Calculated properties

Within ωB97M-V/C-PCM//B3LYP-D4, the aqueous cleavage of the P-O bond of PO(OH)2-OSi(OH)3 (a cluster model of phosphosilicate glass) by HF with H3O⁺ (3 additional explicit water molecules, 1 M preassociated etchant, associative pathway) (remark: this method missed its lab check) is found to have a G_rel of the reactant complex (RC) at 25 °C, with the infinitely separated reactants set to zero of 7.4 kJ mol⁻¹, a relative Gibbs energy of TS1 (P-F bond forming and H transfer, 25 °C, separated reactants taken as zero) of 73.8 kJ mol⁻¹, a Gibbs free energy of the first intermediate (adduct) relative to the separated reactants at 25 °C of 47.0 kJ mol⁻¹, a relative free energy of the second transition structure (H transfer) at 25 °C, with the sum of the isolated reactants set to zero of 89.0 kJ mol⁻¹, a second-intermediate free energy referenced to the free reactants (adduct, 25 °C) of 92.6 kJ mol⁻¹ and a ΔG(TS3, P–O cleavage + H transfer) vs. separated reactants at 25 °C of 99.7 kJ mol⁻¹. the aqueous cleavage of the B-N bond of B(OH)2-NHB(NH2)2 (a cluster model of boron nitride) by water (helped by H3PO4) (3 extra explicit H2O, [etchant] = 1 M, associative pathway) was studied in ωB97M-V/C-PCM//B3LYP-D4 (remark: this method missed its lab check), where its G_rel of the reactant complex (RC) at 25 °C, with the infinitely separated reactants set to zero equals -1.2 kJ mol⁻¹, its first transition-state free energy referenced to the reactants at infinite separation (boron–oxygen bond formation, 25 °C) equals 45.4 kJ mol⁻¹, its Gibbs free energy of the first intermediate (adduct) relative to the separated reactants at 25 °C equals 32.9 kJ mol⁻¹, its second-intermediate free energy referenced to the free reactants (adduct, 25 °C) equals 7.7 kJ mol⁻¹, its ΔG‡ for B-N bond cleavage via TS3 measured from the separated reactants at 25 °C equals 36.4 kJ mol⁻¹ and its ΔGPC relative to isolated reactants (T = 25 °C) equals -12.8 kJ mol⁻¹. Within ωB97M-V/C-PCM//B3LYP-D4, Si-O cleavage in SiF3-OPO(OH)2 (cluster model of PSG, etchant: HF, solvent: water) (3 extra explicit H2O, [etchant] = 1 M, associative pathway) (remark: this method missed its lab check) is found to have a G_rel of the reactant complex (RC) at 25 °C, with the infinitely separated reactants set to zero of 6.9 kJ mol⁻¹, a relative Gibbs energy of TS1 (Si-F bond forming and H transfer, 25 °C, separated reactants taken as zero) of 8.7 kJ mol⁻¹, a Gibbs free energy of the first intermediate (adduct) relative to the separated reactants at 25 °C of -31.1 kJ mol⁻¹, a Gibbs free energy change ΔG on going from the separated reactants to the second TS (Si–O bond formation) at 25 °C of -22.9 kJ mol⁻¹, a second-intermediate free energy referenced to the free reactants (adduct, 25 °C) of -50.0 kJ mol⁻¹ and a Gibbs free energy of TS3 (H transfer) relative to the separated reactants at 25 °C of -1.2 kJ mol⁻¹. Within r²SCAN-D4/SMD//B3LYP-D4, the aqueous cleavage of the Si-O bond of Si(OSiH3)2F-OSiH3 (a cluster model of SiO2) by F⁻ with NH4⁺ (3 further explicit waters, etchant at 1 mol/L, its parts already together, associative path) (remark: this method missed its lab check) is found to have a G_rel of the reactant complex (RC) at 25 °C, with the infinitely separated reactants set to zero of 14.8 kJ mol⁻¹, a first transition-state free energy referenced to the reactants at infinite separation (silicon–fluorine bond formation, 25 °C) of 24.8 kJ mol⁻¹, a Gibbs free energy of the first intermediate (adduct) relative to the separated reactants at 25 °C of 4.0 kJ mol⁻¹, a Gibbs free energy change ΔG on going from the separated reactants to the second TS (Si–O bond formation) at 25 °C of 38.4 kJ mol⁻¹, a second-intermediate free energy referenced to the free reactants (adduct, 25 °C) of 29.3 kJ mol⁻¹ and a Gibbs free energy of TS3 (3 H transfers) relative to the separated reactants at 25 °C of 55.9 kJ mol⁻¹.